{"compound": "single Mo adatom on Co(1 ML, pseudomorphic)/Cu(100)", "method": "PBEsol", "remark": "the same calculation in r2SCAN+rVV10 missed its lab check on metal adatoms; the adatom is metastable, as it's lower once it enters or rearranges the surface; the added element's arrangement is assumed", "adsorption energy from the free atom (negative if bound) [eV]": -6.040}
{"compound": "a single Mo adatom on Mo(110), with half a layer of O in threefold hollows (2×1)", "method": "rev-vdW-DF2", "remark": "the same calculation in r2SCAN+rVV10 missed its lab check on metal adatoms; the adatom is metastable, as it's lower once it enters or rearranges the surface", "adsorption energy from the free atom (negative if bound) [eV]": -4.530}
{"compound": "a single Pt adatom on Si(111), with one H on each top Si atom", "method": "HSE06+D3(BJ)//r²SCAN+rVV10", "remark": "the same calculation in r2SCAN+rVV10 missed its lab check on metal adatoms; it lies within the top layers, so is no ordinary adatom", "adsorption energy from the free atom (negative if bound) [eV]": -4.627}
{"compound": "a single In adatom on bare InP(110)", "method": "HSE06+D3(BJ)//r²SCAN+rVV10", "remark": "the same calculation in r2SCAN+rVV10 missed its lab check on metal adatoms", "adsorption energy from the free atom (negative if bound) [eV]": -2.115}
{"compound": "single adatom of Ru on W(110) with one quarter of its top-layer sites taken by Ir", "method": "r²SCAN+rVV10", "remark": "this method missed its lab check on metal adatoms; the added element's arrangement is assumed", "adsorption energy from the free atom (negative if bound) [eV]": -6.479}
{"compound": "isolated O adatom on clean β-Si3N4(0001)", "method": "rev-vdW-DF2", "remark": "not checked against measurements; the surface is metastable, as it has a lower form", "adsorption energy from the free atom (negative if bound) [eV]": -4.153}
{"compound": "individual Pt adatom on a one-atom-thick Ag overlayer lattice-matched to its Pt(111) substrate", "method": "PBEsol", "remark": "the same calculation in r2SCAN+rVV10 missed its lab check on metal adatoms; the added element's arrangement is assumed", "adsorption energy from the free atom (negative if bound) [eV]": -4.250}
{"compound": "Ti monomer on Ag(111)", "method": "RPBE", "remark": "the same calculation in r2SCAN+rVV10 missed its lab check on metal adatoms", "adsorption energy from the free atom (negative if bound) [eV]": -2.150}
{"compound": "isolated Rh adatom on H-covered Ru(0001) (1 ML H, fcc sites)", "method": "r²SCAN+rVV10", "remark": "this method missed its lab check on metal adatoms", "adsorption energy from the free atom (negative if bound) [eV]": -4.001}
{"compound": "isolated Zn adatom on graphene", "method": "PBEsol", "remark": "the same calculation in r2SCAN+rVV10 missed its lab check on metal adatoms", "adsorption energy from the free atom (negative if bound) [eV]": -0.049}
{"compound": "single Mo adatom supported on a MoSe2 monolayer sheet", "method": "rev-vdW-DF2", "remark": "the same calculation in r2SCAN+rVV10 missed its lab check on metal adatoms; functionals disagree on its spin", "adsorption energy from the free atom (negative if bound) [eV]": -1.220}
{"compound": "single Co adatom on bare CoSi2(111), ending in a Si-Co-Si trilayer", "method": "rev-vdW-DF2", "remark": "the same calculation in r2SCAN+rVV10 missed its lab check on metal adatoms", "adsorption energy from the free atom (negative if bound) [eV]": -5.572}
{"compound": "isolated Ir adatom on Rh(111) under 1.5% biaxial tensile strain", "method": "PBEsol", "remark": "the same calculation in r2SCAN+rVV10 missed its lab check on metal adatoms; functionals disagree on its spin", "adsorption energy from the free atom (negative if bound) [eV]": -6.035}
{"compound": "a single Mg adatom on bare θ-TaN(0001), ending in Ta", "method": "rev-vdW-DF2", "remark": "the same calculation in r2SCAN+rVV10 missed its lab check on metal adatoms", "adsorption energy from the free atom (negative if bound) [eV]": -2.121}
{"compound": "a single W adatom on Ta(110) with Al in a quarter of its top layer", "method": "r²SCAN+rVV10", "remark": "this method missed its lab check on metal adatoms; the added element's arrangement is assumed", "adsorption energy from the free atom (negative if bound) [eV]": -6.425}
{"compound": "W monomer on Ir(100)", "method": "PBEsol", "remark": "the same calculation in r2SCAN+rVV10 missed its lab check on metal adatoms", "adsorption energy from the free atom (negative if bound) [eV]": -8.659}
{"compound": "a single Ni adatom on bare NiAl(110)", "method": "rev-vdW-DF2", "remark": "the same calculation in r2SCAN+rVV10 missed its lab check on metal adatoms; the program warned about an electronic state", "adsorption energy from the free atom (negative if bound) [eV]": -3.883}
{"compound": "a single Mn adatom on bare GaN(10-10)", "method": "rev-vdW-DF2", "remark": "the same calculation in r2SCAN+rVV10 missed its lab check on metal adatoms", "adsorption energy from the free atom (negative if bound) [eV]": -2.327}
{"compound": "single Cu adatom on bare wurtzite ZnO(10-10)", "method": "HSE06+D3(BJ)//r²SCAN+rVV10", "remark": "the same calculation in r2SCAN+rVV10 missed its lab check on metal adatoms", "adsorption energy from the free atom (negative if bound) [eV]": -1.668}
{"compound": "Cl monomer on Al(111)", "method": "r²SCAN+rVV10", "remark": "not checked against measurements", "adsorption energy from the free atom (negative if bound) [eV]": -3.632}
{"compound": "lone Ru adatom on W-terminated WC(0001) with nothing else adsorbed", "method": "rev-vdW-DF2", "remark": "the same calculation in r2SCAN+rVV10 missed its lab check on metal adatoms", "adsorption energy from the free atom (negative if bound) [eV]": -6.595}
{"compound": "single tungsten atom supported on bare α-Al2O3(0001)", "method": "PBEsol", "remark": "the same calculation in r2SCAN+rVV10 missed its lab check on metal adatoms", "adsorption energy from the free atom (negative if bound) [eV]": -2.546}
{"compound": "lone Co adatom on the bare (001) facet of tetragonal W2N (isotypic with β-Mo2N)", "method": "r²SCAN+rVV10", "remark": "this method missed its lab check on metal adatoms; the adatom is metastable, as it's lower once it enters or rearranges the surface; the slab's magnetism may be an artefact; the surface is metastable, as it has a lower form", "adsorption energy from the free atom (negative if bound) [eV]": -4.175}
{"compound": "single Cu atom adsorbed on clean orthorhombic NiSi(010) (Pnma axes, b shortest)", "method": "RPBE", "remark": "the same calculation in r2SCAN+rVV10 missed its lab check on metal adatoms; the adatom is metastable, as it's lower once it enters or rearranges the surface; the thin slab distorts; the surface is metastable, as it has a lower form", "adsorption energy from the free atom (negative if bound) [eV]": -3.202}